zirconium ruthenium platinum silicide Zr2RuPt3Si4 (P-4m2), Ru_Pt (q = 0) defect (4-fold site), 30-atom cell by SOGGA11 → N(E) within ~0.4 eV of EF 0.490 states/eV per atom
Pt2NiAgAl6 intermetallic (P3m1), (11-20) face, 8.4 Å film by r²SCAN → surface energy per unit area 1.4 J/m²
Sr2ScSbO6 (I4/m), Sb_Sr (q = 0) defect, 30-atom cell, from the pure elements by GGA-PBEsol → defect formation energy 6.5 eV
Cu2RhI6 (R-3) by r2SCAN+SOC → N(E) within ~0.4 eV of EF 0.779 states/eV per atom
LiSrBi intermetallic (Pnma), (100) face, 8.1 Å film by r²SCAN → IP 3.9 eV
ZrPt2Se4Te2 (Cm) by LDA (remark: doubtful: it includes the strain energy of another functional's geometry) → ΔHf -0.6 eV per atom
B3 BeTe, Ir_Be defect, 1 in 27 by HSE → total spin magnetic moment of the cell 3 μB, max. atomic spin moment ms 1.434 μB
cesium tantalum bismuth oxide Cs4Ta3BiO12 (Im-3m) by MACE-MPA-0 (machine-learned potential) → isotropic Poisson ratio (VRH) 0.171, polycrystalline longitudinal elastic wave velocity vl 4.967 km s⁻¹, polycrystalline transverse sound velocity 3.128 km s⁻¹, Debye temperature from elastic wave velocities 413.1 K
lanthanum zirconium germanide LaZrGe (I4/mmm), V_Zr (q = 0) defect, 30-atom cell by HISS → N(E) within ~0.4 eV of EF 0.922 states/eV per atom
LaRhGa intermetallic (P6_3/mmc), V_Rh (q = 0) defect, 24-atom cell by HSE → N(E) within ~0.4 eV of EF 0.632 states/eV per atom
AcHO2 (P2_1) by HSE → calculated direct band gap 5.220 eV
HfAu5Zn4 intermetallic (P4/mmm), Ga_Zn defect (site 1 of 2), 1 in 16 by r²SCAN → a-axis length 3.143 Å, cell parameter along the c axis 16.57 Å, mean dopant–neighbour distance over the 8 closest atoms 2.753 Å, relative change in volume per atom 0.340 %